Calculated properties

Mg/Si co-substituted GaN in the layered hexagonal phase, kept flat, with cation-site fractions of 25% and 25%, respectively (cell and ions relaxed to zero stress, single Ga₂₄Mg₁₂Si₁₂N₄₈ SQS cell) was studied in r2SCAN+rVV10, where its effective coordination number (ECN) of N equals 3.6 and its average bond length of N equals 1.912 Å.
Al₀.₆₇Sc₀.₃₃N in the NaCl (B1) structure containing 4.17% yttrium on the metal sites (cell and ions relaxed to zero stress, single Al₃₀Sc₁₆Y₂N₄₈ SQS cell) was studied in r2SCAN+rVV10, where its effective coordination number (ECN) of N equals 5.7 and its average bond length of N equals 2.113 Å.
Li-Ti co-doped wurtzite GaN with 12.5% Li and 25% Ti on the cation sites (cell and ions relaxed to zero stress, single Ga₃₀Ti₁₂Li₆N₄₈ SQS cell) was studied in r2SCAN+rVV10, where its effective coordination number (ECN) of N equals 3.9 and its average bond length of N equals 1.948 Å.
wurtzite Al0.67Sc0.33N with La on 16.7% of the cation sites ((0001) film at -1% biaxial strain, one quasi-random Al24Sc16La8N48 cell) was studied in r2SCAN+rVV10, where its effective coordination number (ECN) of N equals 3.4 and its average bond length of N equals 1.984 Å.
Within r2SCAN+rVV10, Al₀.₆₇Sc₀.₃₃N in the NaCl (B1) structure containing 8.33% lanthanum on the metal sites (cell and ions relaxed to zero stress, single Al₂₈Sc₁₆La₄N₄₈ SQS cell) is found to have an effective coordination number (ECN) of N of 4.7 and an average bond length of N of 2.079 Å.
Within r2SCAN+rVV10, Ca/Si co-substituted AlN in the layered hexagonal phase, kept flat, with cation-site fractions of 16.7% and 16.7%, respectively (cell and ions relaxed to zero stress, single Al₃₂Ca₈Si₈N₄₈ SQS cell) is found to have an effective coordination number (ECN) of N of 3.8 and an average bond length of N of 1.932 Å.
B-substituted Al₀.₆₇Sc₀.₃₃N in the layered hexagonal phase, kept flat, with B at 16.7% cation-site occupancy (film constrained in plane to the (0001) net of the wurtzite phase, equibiaxial strain +2%, alloy modeled by one Al₂₄Sc₁₆B₈N₄₈ SQS) was studied in r2SCAN+rVV10, where its effective coordination number (ECN) of N equals 2.6 and its average bond length of N equals 1.748 Å.
ZrO₂:V,N (P21/c monoclinic) with 12.5% cation-site V and 6.25% anion-site N (cell and ions relaxed to zero stress, single Zr₂₈V₄O₆₀N₄ SQS cell) was studied in r2SCAN+rVV10, where its effective coordination number (ECN) of N equals 1.0 and its average bond length of N equals 1.654 Å.
Within r2SCAN+rVV10, vacancy-compensated Mg-doped zinc-blende Al₀.₇₅Sc₀.₂₅N (12.5% of cation sites substituted, 4.17% of N sites vacant) (cell and ions relaxed to zero stress, single Al₃₀Sc₁₂Mg₆N₄₆ SQS cell) is found to have an effective coordination number (ECN) of N of 3.8 and an average bond length of N of 1.942 Å.
rock salt GaN with Mg on 25% of the cation sites and Nb on 12.5% of the cation sites (stress-free, one quasi-random Ga30Mg12Nb6N48 cell) was studied in r2SCAN+rVV10, where its effective coordination number (ECN) of N equals 5.7 and its average bond length of N equals 2.126 Å.
B1-phase GaN with Zn occupying 4.17% and Hf occupying 4.17% of cation sites (cell and ions relaxed to zero stress, single Ga₄₄Zn₂Hf₂N₄₈ SQS cell) was studied in r2SCAN+rVV10, where its effective coordination number (ECN) of N equals 5.9 and its average bond length of N equals 2.114 Å.
Zn/Hf co-doped zinc-blende GaN (8.33% Zn and 8.33% Hf, as fractions of cation sites) (cell and ions relaxed to zero stress, single Ga₄₀Zn₄Hf₄N₄₈ SQS cell) was studied in r2SCAN+rVV10, where its effective coordination number (ECN) of N equals 4.0 and its average bond length of N equals 1.961 Å.
B1-phase AlN with Zn occupying 8.33% and Zr occupying 8.33% of cation sites (cell and ions relaxed to zero stress, single Al₄₀Zn₄Zr₄N₄₈ SQS cell) was studied in r2SCAN+rVV10, where its effective coordination number (ECN) of N equals 5.8 and its average bond length of N equals 2.053 Å.
Within r2SCAN+rVV10, Y-substituted Al₀.₆₇Sc₀.₃₃N in the layered hexagonal phase, kept flat, with Y at 16.7% cation-site occupancy (cell and ions relaxed to zero stress, single Al₂₄Sc₁₆Y₈N₄₈ SQS cell) is found to have an effective coordination number (ECN) of N of 4.2 and an average bond length of N of 2.061 Å.
Li-Si co-doped wurtzite AlN with 4.17% Li and 8.33% Si on the cation sites (cell and ions relaxed to zero stress, single Al₄₂Si₄Li₂N₄₈ SQS cell) was studied in r2SCAN+rVV10, where its effective coordination number (ECN) of N equals 3.9 and its average bond length of N equals 1.874 Å.
Within r2SCAN+rVV10, Ca-Zr co-doped wurtzite AlN with 8.33% Ca and 8.33% Zr on the cation sites ((0001) film, -3% biaxial strain, one Al₄₀Ca₄Zr₄N₄₈ SQS) is found to have an effective coordination number (ECN) of N of 3.7 and an average bond length of N of 1.893 Å.
Within r2SCAN+rVV10, Zn-Nb co-doped wurtzite GaN with 4.17% Zn and 2.08% Nb on the cation sites (cell and ions relaxed to zero stress, single Ga₄₅Zn₂NbN₄₈ SQS cell) is found to have an effective coordination number (ECN) of N of 4.0 and an average bond length of N of 1.947 Å.
Within r2SCAN+rVV10, layered hexagonal (held flat) Al0.75Sc0.25N with Be on 4.17% of the cation sites and O on 4.17% of the anion sites (stress-free, one quasi-random Al34Sc12Be2N46O2 cell) is found to have an effective coordination number (ECN) of N of 4.5, an average bond length of N of 1.982 Å, an effective coordination number (ECN) of O of 3.5 and an average bond length of O of 1.959 Å.
zinc blende Ga₀.₇₅Sc₀.₂₅N doped with 8.33% Y on the cation sites (cell and ions relaxed to zero stress, single Ga₃₂Sc₁₂Y₄N₄₈ SQS cell) was studied in r2SCAN+rVV10, where its effective coordination number (ECN) of N equals 3.8 and its average bond length of N equals 2.000 Å.
Within r2SCAN+rVV10, calcium-doped cubic rocksalt Al₀.₆₇Sc₀.₃₃N (6.25% of cation sites) with a compensating nitrogen deficiency of 2.08% of the N sites (cell and ions relaxed to zero stress, single Al₂₉Sc₁₆Ca₃N₄₇ SQS cell) is found to have an effective coordination number (ECN) of N of 5.5 and an average bond length of N of 2.103 Å.
Zn-Ta co-doped wurtzite GaN with 8.33% Zn and 4.17% Ta on the cation sites (cell and ions relaxed to zero stress, single Ga₄₂Zn₄Ta₂N₄₈ SQS cell) was studied in r2SCAN+rVV10, where its effective coordination number (ECN) of N equals 4.0 and its average bond length of N equals 1.951 Å.
layered hexagonal (held flat) Al0.83Sc0.17N with Lu on 2.08% of the cation sites (stress-free, one quasi-random Al39Sc8LuN48 cell) was studied in r2SCAN+rVV10, where its effective coordination number (ECN) of N equals 4.6 and its average bond length of N equals 1.985 Å.
rock salt GaN with Zn on 8.33% of the cation sites and Si on 8.33% of the cation sites (stress-free, one quasi-random Ga40Zn4Si4N48 cell) was studied in r2SCAN+rVV10, where its effective coordination number (ECN) of N equals 5.8 and its average bond length of N equals 2.085 Å.
Mg/Ti co-substituted AlN in the layered hexagonal phase, kept flat, with cation-site fractions of 25% and 25%, respectively (cell and ions relaxed to zero stress, single Al₂₄Mg₁₂Ti₁₂N₄₈ SQS cell) was studied in r2SCAN+rVV10, where its effective coordination number (ECN) of N equals 4.6 and its average bond length of N equals 1.993 Å.